Crystal & Case & Theory & Remark & Mean bulk-based ionization potential (IP) of the top and bottom surfaces [eV] \\
\hline
vacuum-separated HfO$_2$ (001) slab containing 6 cation layers and constructed from the monoclinic structure (space group P21/c) & 1 HF adsorbed on each surface per 26 Å² cell & r²SCAN+rVV10 & the same calculation in HSE06 missed its lab check; sensitive to the arrangement of H; the k-mesh can miss a band edge & 7.87 \\